According to rev-vdW-DF2//r²SCAN+rVV10, EtOH adsorbed on fluorinated monoclinic HfO2(001), with 7.6 bridging F per nm² (coverage 0.95 × 10¹⁴ cm⁻², molecular state) (remark: not checked against measurements; one of several forms of this termination; the surface is metastable, as it has a lower form) has an E_ads (negative for stable adsorption) of -1.40 eV.
At the vdW-DF2 level, CoCp(CO)2 adsorbed on Ru(0001), with a quarter layer of O in hcp hollows (2×2) (coverage 0.99 per nm², intact) (remark: not checked against measurements) shows an E_ads (negative for stable adsorption) of -1.15 eV.
At the rev-vdW-DF2 level, SiI4(ads) on NiSi2(111) with Si termination (remark: this method missed its lab check; an adsorbate has partly split) shows an adsorption energy (negative values indicate binding) of -0.94 eV and a formation energy relative to HI(g), SiH4(g) and H2(g) of -3.60 eV.
At the r²SCAN+rVV10 level, atomic F adsorbed on amorphous SiO2 with 4.1 F per nm² (coverage 0.69 per nm²) (remark: not checked against measurements; one small patch, and a learned potential made the glass; the surface is metastable, as it has a lower form; a bond of the surface opens) shows an E_ads (negative for stable adsorption) of -1.71 eV and a ΔE_ads relative to ½ F2(g) of -0.85 eV.
According to r²SCAN+rVV10, SiMe4 adsorbed on bare Co(0001) (coverage 1.19 × 10¹⁴ cm⁻², molecular state) (remark: this method missed its lab check) has an E_ads (negative for stable adsorption) of -0.48 eV.
According to r²SCAN+rVV10//rev-vdW-DF2, Ir(acac)3 adsorbed on Ir(111) precovered with 3.7 NH per nm² (1.61 nm² cell, acac: acetylacetonate) (remark: the same calculation in rev-vdW-DF2 missed its lab check on clean surfaces; the search may have missed a lower arrangement of the layer) has an adsorption energy (negative values indicate binding) of -1.47 eV.
According to RPA@PBEsol//r²SCAN+rVV10, H2O adsorbed at the bare (10-10) face of β-Si3N4 (coverage 0.76 × 10¹⁴ cm⁻², molecular state) (remark: not checked against measurements) has an E_ads (negative for stable adsorption) of -1.35 eV.
At the rev-vdW-DF2 level, SiH2I2 adsorbed on Ru/Si-terminated CsCl-type RuSi(110) (remark: this method missed its lab check) shows an adsorption energy (negative values indicate binding) of -1.89 eV and a formation energy relative to HI(g), SiH4(g) and H2(g) of -3.22 eV.
According to rev-vdW-DF2//r²SCAN+rVV10, dicobalt hexacarbonyl tert-butylacetylene adsorbed on fluorinated monoclinic ZrO2(-111), with 18.0 F per nm² (coverage 0.75 × 10¹⁴ cm⁻², molecular state) (remark: not checked against measurements; the surface is metastable, as it has a lower form) has an E_ads (negative for stable adsorption) of -0.66 eV.
At the r²SCAN+rVV10//rev-vdW-DF2 level, adsorbed CH2CO on the Ni-terminated (100) surface of δ-Ni2Si (axis convention b < a < c) (remark: the same calculation in rev-vdW-DF2 missed its lab check) shows an adsorption energy (negative values indicate binding) of -1.65 eV and a formation energy relative to CH4(g), H2O(g) and H2(g) of 2.64 eV.
According to RPBE//rev-vdW-DF2, Al(N(CH3)2)F2 adsorbed on Al-terminated RuAl(100) (remark: the same calculation in rev-vdW-DF2 missed its lab check) has an adsorption energy (negative values indicate binding) of -1.94 eV and an energy of formation from Al(s), CH4(g), NH3(g), HF(g) and H2(g) of -2.34 eV.
According to HSE06-D3//r²SCAN+rVV10, H2O on an a-Al2O3 slab with a surface density of 7.2 F per nm² (coverage 0.90 × 10¹⁴ cm⁻², molecular state) (remark: not checked against measurements; one small patch, and a learned potential made the glass; the surface is metastable, as it has a lower form; a bond of the surface opens) has an E_ads (negative for stable adsorption) of -1.32 eV.
At the optB88-vdW//rev-vdW-DF2 level, SiH3OH on Mo(321) (remark: the same calculation in rev-vdW-DF2 missed its lab check; some starts fell apart, so it may be short-lived) shows an adsorption energy (negative values indicate binding) of -2.25 eV and a formation energy relative to H2O(g), SiH4(g) and H2(g) of -2.94 eV.
At the rev-vdW-DF2//r²SCAN+rVV10 level, CoCp2 adsorbed on Si0.5Ge0.5(100)-(2×1), with one Cl on each dimer atom (coverage 0.82 × 10¹⁴ cm⁻², molecular state) (remark: not checked against measurements; the gap nearly closes, so it's sensitive to the cell and method; one random arrangement of the alloy) shows an E_ads (negative for stable adsorption) of -1.01 eV.
According to r²SCAN+rVV10, SiHMe(OEt)2 adsorbed on bare Cu(111) (coverage 0.67 × 10¹⁴ cm⁻², molecular state) (remark: this method missed its lab check) has an E_ads (negative for stable adsorption) of -1.18 eV.
At the r²SCAN+rVV10//rev-vdW-DF2 level, CO2 adsorbed on Rh(111) precovered with 9.9 CO per nm² (1.01 nm² cell) (remark: the same calculation in rev-vdW-DF2 missed its lab check on clean surfaces; the slab's lower magnetic state isn't used) shows an adsorption energy (negative values indicate binding) of -0.43 eV and an adsorption energy difference from the bare surface (positive if weaker) of -0.16 eV.